{"compound": "MgZn2S2Se", "space_group": "P3m1", "system": "(11-20) surface, 7.9 Å film", "method": "HSE06@PBE", "calculated smallest valence-to-conduction band gap at the same k-point [eV]": 3.475}